DFT results

intermetallic Co₅Ni₇ (space group Cmmm) by DFT (r2SCAN) -> density of states at the Fermi level 0.80 per eV per atom
intermetallic Ti₅ZnBi₃ (space group P6₃/mcm) by DFT (r2SCAN) -> density of states at the Fermi level 0.49 per eV per atom